Calculated properties

r²SCAN predicts that Pb7Se3Te4 (space group R-3m) (-1.6% uniaxial strain along [0001]) has a hole effective mass (harmonic mean over directions) of 0.130 m_0, a strain energy E_s of 1.163 meV per atom and a uniaxial tensile stress (negative in compression) of -0.688 GPa.